First-principles data

Q: What does r2SCAN+rVV10 give for Ca and Ge co-doped wurtzite AlN (16.7% and 16.7% of cation sites, respectively) (stress-free, one quasi-random Al32Ca8Ge8N48 cell)?
A: The longitudinal sound speed along c at open circuit is 9.17 km/s.

Q: What does r2SCAN-D4//ωB97X-D3(BJ) give for the gas-phase dissociative ionization e⁻ + NEtMe → MeN=CH2⁺ + CH3 + 2 e⁻ (parent molecule: ethylmethylaminyl radical) (remark: not checked against measurements)?
A: The thermochemical threshold energy at 0 K is 9.79 eV.

Q: What does harmonic transition-state theory on optB88-vdW//rev-vdW-DF2 give for the reaction step from AlH3F* and RuOF3* to RuHOF3* and AlH2F* on the Ru(0001) facet (remark: the same calculation in rev-vdW-DF2 missed its lab check on barriers; the path may rise further; only an estimate, as no saddle converged)?
A: The log10 of the forward rate constant in s⁻¹ (200 °C, per site at unit coverages) is 2.7, the log10 of the forward rate constant in s⁻¹ (300 °C, per site at unit coverages) is 4.4, the log10 of the forward rate constant in s⁻¹ (400 °C, per site at unit coverages) is 5.7 and the log10 of the backward rate constant in s⁻¹ (300 °C, per site at unit coverages) is 8.5.

Task: estimate the HSE06 hybrid DFT result for a substitutional boron impurity at the silicon site complexed with the silicon vacancy in zincblende SiGe (an ordered alloy, charge -1, spin 1, about Cs symmetry, nucleus: Si with 4 Ge at 2.40 to 2.41 Å, 9.67 Å from the atom with the most spin, mean of 2 alike).
Answer: net spin on the atom (in its Voronoi cell) 0.018 electrons, net s spin on the atom (in its PAW sphere) 0.001 electrons and net p spin on the atom (in its PAW sphere) 0.007 electrons